Relaxed structures from a DFT study of the aqueous cleavage of the Si-O bond of SiF3-OAl(OH)3⁻ (a cluster model of a silicate of Al) by H3PO4; 3 further explicit waters

They can include metastable forms and fragments. Learned potentials proposed many of the starting structures.

The reactants' complex (1 Al, 3 F, 12 H, 11 O, 1 P and 1 Si atoms, charge -1, singlet), relaxed in B3LYP-D4 in a continuum of water:
29
pbc="F F F"
O -0.848 -1.054 -2.586
Al 0.637 -0.091 -2.423
O 1.458 0.238 -3.924
O 0.165 1.362 -1.509
O 1.781 -0.951 -1.396
Si 2.138 -2.092 -0.397
F 2.381 -1.608 1.102
F 1.073 -3.276 -0.319
F 3.507 -2.82 -0.789
O -2.425 -1.298 -0.623
P -1.992 -0.445 0.613
O -0.581 -1.025 1.005
O -1.768 1.045 0.154
O -3 -0.481 1.707
O 1.649 2.048 0.71
O 0.589 0.499 2.71
O -1.923 1.172 3.721
H -0.792 -1.877 -3.092
H 0.962 0.658 -4.639
H 0.013 2.171 -2.019
H -1.785 -1.228 -1.446
H -0.082 -0.465 1.706
H -1.009 1.19 -0.519
H 1.171 1.782 -0.114
H 2.571 1.791 0.559
H 0.967 1.15 2.068
H -0.212 0.913 3.108
H -2.243 2.073 3.568
H -2.403 0.618 3.063

The products' complex (1 Al, 3 F, 12 H, 11 O, 1 P and 1 Si atoms, charge -1, singlet), relaxed in B3LYP-D4 in a continuum of water:
29
pbc="F F F"
O 2.04 0.324 -3.067
Al 1.141 -0.167 -1.665
O -0.244 1.027 -1.624
O 2.044 -0.064 -0.144
O 0.382 -1.753 -1.685
Si -2.237 -0.257 1.202
F -1.637 1.31 1.477
F -2.902 -1.791 0.948
F -3.389 0.032 2.326
O -0.236 -3.048 2.965
P 0.061 -2.213 1.781
O -0.768 -0.878 1.717
O -0.181 -2.993 0.445
O 1.552 -1.71 1.787
O 0.391 3.386 -0.782
O -2.422 0.145 -0.415
O 1.043 1.997 1.454
H 2.887 -0.102 -3.253
H -0.055 1.99 -1.349
H 1.783 -1.067 1.026
H -0.252 -1.957 -2.387
H 1.436 1.26 0.931
H 0.041 -2.487 -0.434
H 0.669 3.045 0.11
H -0.359 3.977 -0.612
H -1.101 0.738 -1.188
H -2.805 -0.56 -0.958
H 2.994 0.111 -0.216
H 0.123 1.706 1.608

An intermediate (1 Al, 3 F, 12 H, 11 O, 1 P and 1 Si atoms, charge -1, singlet), relaxed in B3LYP-D4 in a continuum of water:
29
pbc="F F F"
O 0.659 -0.766 -3.729
Al 0.645 -0.607 -1.999
O 0.644 1.108 -1.553
O 1.82 -1.582 -1.132
O -0.982 -1.138 -1.359
Si -1.958 -0.693 0.131
F -2.138 -2.306 0.545
F -3.324 -0.733 -0.852
F -2.84 -0.141 1.442
O -0.21 -1.875 3.19
P 0.45 -1.301 1.992
O -0.437 -0.534 0.986
O 1.192 -2.439 1.189
O 1.544 -0.234 2.41
O 1.553 1.874 0.853
O -1.715 1.11 -0.358
O -0.982 2.709 1.603
H 0.95 -1.603 -4.116
H 0.825 1.761 -2.244
H 2.76 -1.373 -1.226
H -1.558 -1.53 -2.034
H -0.025 2.515 1.467
H 1.493 -2.134 0.257
H 1.303 1.61 -0.076
H 2.359 2.408 0.784
H -1.568 1.709 0.44
H -0.882 1.243 -0.903
H 1.609 0.569 1.802
H -1.184 2.373 2.49

An intermediate (1 Al, 3 F, 12 H, 11 O, 1 P and 1 Si atoms, charge -1, singlet), relaxed in B3LYP-D4 in a continuum of water:
29
pbc="F F F"
O 1.515 -0.865 -1.299
Al 0.161 -0.054 -2.233
O -1.279 -0.987 -1.907
O 0.46 0.05 -3.932
O 0.203 1.574 -1.469
Si 0.486 2.034 0.315
F 0.792 2.388 1.933
F 1.16 3.487 -0.222
F 2.029 1.268 0.182
O -0.17 0.421 0.686
P -1.366 -0.197 1.442
O -1.051 -0.732 2.799
O -1.903 -1.366 0.533
O -2.48 0.922 1.494
O 0.869 -2.859 0.145
O -1.126 2.734 0.367
O 1.314 -2.098 2.71
H 1.938 -0.211 -0.689
H -1.987 -1.014 -2.565
H 1.18 0.611 -4.252
H 1.273 -1.692 -0.72
H 1.292 -2.836 3.338
H -1.733 -1.221 -0.47
H -0.103 -2.849 0.122
H 1.086 -2.626 1.089
H -1.141 3.617 0.761
H 0.221 2.344 -2.057
H -2.098 1.774 1.058
H 0.458 -1.617 2.843

An intermediate (1 Al, 3 F, 12 H, 11 O, 1 P and 1 Si atoms, charge -1, singlet), relaxed in B3LYP-D4 in a continuum of water:
29
pbc="F F F"
O 1.062 -0.774 -3.087
Al 0.359 -0.633 -1.451
O 0.404 1.305 -1.401
O 2.039 -0.773 -0.518
O -0.438 -0.716 0.274
Si -1.554 0.209 1.385
F -2.626 1.069 2.366
F -2.749 0.167 0.113
F -2.145 -1.267 1.965
O 1.574 0.718 4.234
P 1.192 0.626 2.786
O -0.307 0.188 2.641
O 2.104 -0.264 1.952
O 1.226 2.116 2.157
O -1.503 -0.492 -2.083
O -0.929 1.732 0.695
O 0.194 -2.615 -1.452
H 1.273 0.058 -3.529
H -0.13 1.62 -0.586
H 2.077 -0.517 0.487
H -0.058 -1.439 0.794
H -0.626 -3.014 -1.117
H 2.84 -0.453 -0.958
H -2.131 -0.214 -1.367
H -1.669 0.067 -2.859
H 1.289 1.695 -1.325
H -1.602 2.427 0.659
H 0.456 2.211 1.533
H 0.378 -3.036 -2.308

An intermediate (1 Al, 3 F, 12 H, 11 O, 1 P and 1 Si atoms, charge -1, singlet), relaxed in B3LYP-D4 in a continuum of water:
29
pbc="F F F"
O -0.366 -0.009 -2.064
Al 0.126 -1.339 -0.894
O 1.519 -0.757 0.041
O 0.616 -2.722 -1.822
O -1.226 -1.506 0.156
Si -2.295 -0.873 1.18
F -2.621 -1.672 2.58
F -3.65 -1.636 0.493
F -2.997 0.577 0.788
O -0.367 -0.362 4.518
P 0.021 -0.035 3.125
O -1.111 0.132 2.093
O 1.024 -1.132 2.576
O 0.792 1.354 3.099
O 1.292 0.601 -4.007
O -1.12 2.116 -0.772
O 1.294 1.895 0.557
H -0.7 0.851 -1.636
H 2.405 -1.021 -0.244
H -0.028 -3.148 -2.403
H 1.484 0.957 0.28
H 0.262 0.227 -2.815
H 1.27 -1.019 1.598
H 2.21 0.449 -3.732
H 1.169 0.029 -4.782
H -1.803 1.787 -0.16
H -0.297 2.181 -0.232
H 1.026 1.657 2.171
H 2.07 2.419 0.307

An intermediate (1 Al, 3 F, 12 H, 11 O, 1 P and 1 Si atoms, charge -1, singlet), relaxed in B3LYP-D4 in a continuum of water:
29
pbc="F F F"
O 1.497 0.689 1.465
Al 1.234 -0.579 -0.022
O 0.441 -1.921 1.188
O -0.291 -0.629 -3.586
O -0.408 0.072 -0.253
Si -1.447 1.235 -0.572
F -1.19 2.798 -0.151
F -2.778 1.005 -1.494
F -0.593 1.639 -2.11
O -1.79 -1.081 2.253
P -1.922 0.423 2.252
O -3.151 0.724 3.258
O -0.701 1.191 2.716
O -2.44 0.982 0.879
O 0.956 -1.794 -1.554
O 2.889 -1.268 0.111
O 1.884 0.869 -1.292
H 2.196 0.509 2.111
H -0.422 -1.624 1.631
H -1.154 -1.019 -3.796
H 1.015 -2.288 1.877
H -3.335 1.671 3.372
H 0.649 0.901 1.99
H 1.759 -2.223 -1.887
H 0.476 -1.41 -2.346
H -0.493 0.233 -3.16
H 3.44 -0.979 0.848
H 2.553 0.62 -1.949
H 1.123 1.255 -1.781

An intermediate (1 Al, 3 F, 12 H, 11 O, 1 P and 1 Si atoms, charge -1, singlet), relaxed in B3LYP-D4 in a continuum of water:
29
pbc="F F F"
O 1.331 0.645 1.604
Al 1.2 -0.579 0.066
O 0.334 -1.966 1.17
O -0.146 -0.553 -3.571
O -0.427 0.064 -0.273
Si -1.456 1.226 -0.628
F -1.258 2.775 -0.13
F -2.708 1.01 -1.656
F -0.493 1.7 -2.077
O -1.976 -1.184 2.096
P -2.131 0.317 2.126
O -3.437 0.572 3.043
O -0.96 1.086 2.704
O -2.552 0.908 0.735
O 1.052 -1.744 -1.522
O 2.852 -1.248 0.303
O 1.931 0.911 -1.108
H 1.989 0.461 2.29
H -0.562 -1.692 1.558
H -0.293 0.332 -3.171
H 0.859 -2.355 1.886
H -3.654 1.512 3.157
H 0.445 0.83 2.073
H 1.878 -2.166 -1.805
H 0.631 -1.338 -2.335
H 0.426 -0.397 -4.338
H 3.274 -1.119 1.161
H 2.647 0.685 -1.721
H 1.205 1.307 -1.638

An intermediate (1 Al, 3 F, 12 H, 11 O, 1 P and 1 Si atoms, charge -1, singlet), relaxed in B3LYP-D4 in a continuum of water:
29
pbc="F F F"
O -0.055 -3.414 -0.671
Al -0.599 -1.785 -0.478
O -0.118 -0.732 -1.896
O -2.334 -1.625 -0.415
O 0.172 -0.942 0.93
Si 1.801 -0.924 1.702
F 2.13 -2.276 0.844
F 3.277 -1.072 2.477
F 1.048 -0.898 3.149
O 0.802 2.253 -0.195
P 2.019 1.378 -0.278
O 2.127 0.425 -1.44
O 3.276 2.371 -0.255
O 2.2 0.561 1.078
O -1.262 1.589 -1.934
O -3.203 0.878 -0.11
O -1.052 1.256 1.576
H 0.83 -3.628 -0.348
H -0.672 0.122 -2
H -2.835 -2.291 0.076
H -0.449 1.776 0.993
H 0.827 -0.352 -1.795
H 4.136 1.931 -0.362
H -0.555 1.944 -1.342
H -2.045 1.478 -1.347
H -3.017 -0.095 -0.222
H -4.165 0.983 -0.066
H -1.907 1.228 1.09
H -0.378 -0.139 1.239

An intermediate (1 Al, 3 F, 12 H, 11 O, 1 P and 1 Si atoms, charge -1, singlet), relaxed in B3LYP-D4 in a continuum of water:
29
pbc="F F F"
O 1.307 1.81 -1.48
Al 0.701 1.03 -0.024
O 1.509 0.979 1.552
O 1.519 -0.638 -0.552
O -0.93 0.1 -0.105
Si -1.91 -0.534 1.144
F -1.543 0.866 2.055
F -2.373 -1.788 0.126
F -3.49 -0.2 1.396
O 0.128 -3.405 3.299
P 0.254 -2.256 2.356
O -1.172 -1.528 2.249
O 0.743 -2.545 0.951
O 1.195 -1.155 3.026
O -1.199 -0.871 -2.446
O 0.784 0.436 -3.718
O -0.31 2.657 0.532
H 1.167 2.759 -1.589
H 1.365 1.731 2.142
H 2.485 -0.638 -0.634
H -1.051 -0.358 -1.026
H -0.806 3.128 -0.159
H 1.257 -1.438 0.039
H -0.483 -0.439 -2.989
H -1.014 -1.822 -2.48
H 1.014 1.008 -2.933
H 0.47 1.049 -4.4
H 1.345 -0.329 2.455
H -0.965 2.39 1.211
